- Magnéli phase V₅O₉, (10-2) facet, half a plane of O termination above 2 O and O: DFT (r2SCAN) surface relaxation Δz of the outer O atoms (relative to the slab center, outward positive) -0.01 angstrom
- defect chalcopyrite zinc thiogallate (I-4), antisite zinc on the gallium sublattice (Zn_Ga), 2b (0, 0, 0.5): r²SCAN with HSE06 band edges (remark: further charges may be stable) no. of unpaired e⁻ (charge 0) 1, no. of unpaired e⁻ (charge -1) 0.00
- La₂NBr₂F (Ibam), substitutional magnesium on the lanthanum site (Mg_La), growth conditions most conducive to defect formation: r²SCAN with HSE06 band edges defect formation energy at mid-gap 1.65 eV
- Sr2AlGeP (P21/m), B on Ge's site: r²SCAN+rVV10 with HSE06 band edges E_ZPL (hole capture, initial charge -1) 0.38 eV, E_rel (h⁺ capture at q = -1) 0.45 eV, average phonon energy for hole capture in charge state -1 25 meV, lower bound on the electron–phonon coupling strength (Huang–Rhys S) for hole capture at defect charge -1 18.0, classical activation barrier to radiationless hole capture at a centre of charge -1 0.00 eV
- MgCuP (Pnma), neutral phosphorus vacancy defect (Vac_P), in the phosphorus-rich limit: DFT (r2SCAN) formation energy without structural relaxation 3.03 eV, change in total magnetic moment 1 μB
- rhombohedral CuTi₂S₄, (0001) facet, Ti termination above Cu and 4 S: DFT (r2SCAN) work function Φ 3.30 eV
- molybdenum ditelluride (P-6m2), antisite tellurium on the molybdenum sublattice (Te_Mo), 2h site at (1/3, 2/3, 0.32): r²SCAN+rVV10 with HSE06 band edges (0/+1) donor level above the valence band 0.41 eV, (0/+1) donor level below the conduction band 0.87 eV, (-1/0) acceptor level above the valence band 0.66 eV, (-1/0) acceptor level below the conduction band 0.62 eV, (-2/-1) double acceptor level above the valence band 1.17 eV, (-2/-1) double acceptor level below the conduction band 0.10 eV
- silicon monotelluride (R-3m): r²SCAN+rVV10 exfoliation energy per unit area 57.8 meV Å⁻², exfoliation energy 373 meV atom⁻¹, ΔV_vac across the monolayer 0.57 eV, layer thickness between outermost atomic planes 1.52 angstrom
- bixbyite indium oxide (Ia-3), defect pair of substitutional carbon on the oxygen site and substitutional hafnium on the indium site (C_O–Hf_In): DFT (r2SCAN) (remark: C_O–Hf_In(+7) may not be converged; the host may rearrange around C_O–Hf_In(+5); C_O–Hf_In(+5) may not be converged) (+5/+7) transition level above the valence band 0.13 eV
- Cu₂SiSe₃ (Cmc2₁), (100) facet, CuSe termination above SiSe: DFT (r2SCAN) direction-averaged surface stress (tensile positive) -0.1 N/m
- Ba₃Sr₃Sb₂N₂ (P6₃/mmc), nitrogen vacancy defect (Vac_N): DD-RSH-CAM (remark: further charges may be stable) (+2/+3) triple donor level above the valence band 0.16 eV, (+2/+3) triple donor level below the conduction band 1.27 eV, (+1/+2) double donor level above the valence band 1.14 eV, (+1/+2) double donor level below the conduction band 0.29 eV
- GdVO4 (I41/amd), O migration by the interstitial mechanism, path: the easiest that leads in all three directions: r²SCAN on a learned potential's paths Em (3D) 1.24 eV